First-principles data

compound; symmetry; system; functional; net moment [μB per atom]
Co₃InN; Pm3̄m, #221; in the unit cell of Co₃CdN; WC; 0.52
MgNiCl₄; -; ultrathin sheet; HSE06; 0.33
MoNb₃S₄Se₄; P3m1, #156; -; r2SCAN; 0.00
CoAgAl₂; P4/mmm, #123; -; r2SCAN; 0.15